Simulation summary

DFT (r2SCAN) gives double perovskite Sr2TmSbO6 (at 600 K) a cubic forces at classical thermal displacements percent of harmonic of 20, a four phonon percent of heat carrying phonons scattering of 16 and a tunnelling percent of conductivity of 27.